A sheet of 6R-PbI2 (R-3m) (1 layer) was studied in r²SCAN+rVV10, where its electron effective mass m* equals 0.28 m₀.

SiGeCO6 (P2) was studied in revPBE (remark: doubtful: it includes the strain energy of another functional's geometry), where its E_form equals -1.51 eV per atom.

A (101̄0)-oriented surface of AlIn₅N₆ (P31m, No. 157) (t_film = 10.5 Å) was studied in HSE06@PBE, where its valence band maximum below the vacuum level equals 6.03 eV.

A substitutional fluorine impurity at the oxygen site in cuprous oxide (Cu₂O) (P4₂/nnm, No. 134) (biaxial ε∥ = +1.2% on (001), 12.5% F) was studied in DFT-PBEsol, where its lattice parameter a equals 4.276 Å, its unit cell dimension c equals 4.244 Å, its average of the 4 shortest interatomic distances from the doping site equals 1.988 Å and its relative change in volume per atom equals 2.761 %.